- C adatom sitting over a second-layer C, with a dangling bond and three Si back-bonds, near the SiO2 interface on polar 4H-SiC faces, 0.5 Å into the amorphous SiO2 from interface 1, the Si face, (0001), of 4H-SiC against SiO2, total charge 0, reaction: among the atoms of C• + H2O, a step that breaks Si-C and O-H and forms C-H: r²SCAN+rVV10 (remark: one path at one site in one model; not checked against measurements) final-state energy relative to the isolated neutral dangling bond and gas-phase H2O -3.56 eV